Calculated properties

CCSD(T)//ωB97X-D3(BJ) run on the gas-phase dissociation WOBr → WO + Br (remark: not checked against measurements; some of this molecule's thresholds have a large triples correction; a ground state's spin is unsure) finished: dissociation energy at 0 K = 3.72 eV
r2SCAN-D4//ωB97X-D3(BJ) run on the gas-phase dissociation MnBr(CO)3 → MnBr(CO)2 + CO (remark: not checked against measurements) finished: dissociation energy at 0 K = 1.66 eV
ωB97M-V//ωB97X-D3(BJ) run on the gas-phase dissociation PH(OH) → P(OH) + H (remark: not checked against measurements) finished: dissociation energy at 0 K = 3.15 eV
B2GP-PLYP-D3(BJ)//ωB97X-D3(BJ) run on gas-phase dissociation Zn(tBu)2 → Zn(tBu) + tBu (remark: not checked against measurements) finished: dissociation energy at 0 K = 2.36 eV
r2SCAN-D4//ωB97X-D3(BJ) run on gas-phase dissociation Sn(O)Me → SnMe + O (remark: not checked against measurements) finished: dissociation energy at 0 K = 3.95 eV
r2SCAN-D4//ωB97X-D3(BJ) run on cleavage of the Hf(OH)3–OH bond in gas-phase Hf(OH)4 (remark: not checked against measurements) finished: dissociation energy at 0 K = 5.50 eV
r2SCAN-D4//ωB97X-D3(BJ) run on the gas-phase dissociation Ir(MeCp)(C4H6) → Ir(MeCp) + 1,3-C4H6, ligand: butadiene (remark: not checked against measurements) finished: dissociation energy at 0 K = 4.72 eV
ωB97M-V//ωB97X-D3(BJ) run on gas-phase dissociation SiCl2(OSiMe3) → SiCl(OSiMe3) + Cl (remark: not checked against measurements) finished: dissociation energy at 0 K = 2.65 eV
CCSD(T)//ωB97X-D3(BJ) run on splitting of a free ZrF(OH)2 molecule into neutral Zr(OH)2 and F fragments (remark: not checked against measurements; a ground state's spin is unsure) finished: dissociation energy at 0 K = 7.01 eV
ωB97M-V//ωB97X-D3(BJ) run on gas-phase dissociation MoO2(NEtMe) → MoO2 + NEtMe (remark: not checked against measurements) finished: dissociation energy at 0 K = 3.82 eV
PBE0-D3(BJ)//ωB97X-D3(BJ) run on the gas-phase dissociation HfCl3(NH3) → HfCl2(NH3) + Cl (remark: not checked against measurements) finished: dissociation energy at 0 K = 5.37 eV
ωB97M-V//ωB97X-D3(BJ) run on gas-phase dissociation HfCpMe3 → HfMe3 + Cp (remark: not checked against measurements) finished: dissociation energy at 0 K = 4.79 eV
ωB97M-V//ωB97X-D3(BJ) run on the gas-phase dissociation Ga(vinyl) → Ga + C2H3 (remark: not checked against measurements) finished: dissociation energy at 0 K = 3.03 eV
PBE0-D3(BJ)//ωB97X-D3(BJ) run on cleavage of the Co(CO)3–CO bond in gas-phase Co(CO)4 (remark: not checked against measurements) finished: dissociation energy at 0 K = 1.26 eV
ωB97M-V//ωB97X-D3(BJ) run on the gas-phase dissociation ZnEt(OEt) → ZnEt + OEt (remark: not checked against measurements; a structure keeps a stray imaginary mode) finished: dissociation energy at 0 K = 3.62 eV
r2SCAN-D4//ωB97X-D3(BJ) run on gas-phase dissociation MoO2Cl(NEt2) → MoO2(NEt2) + Cl (remark: not checked against measurements) finished: dissociation energy at 0 K = 4.49 eV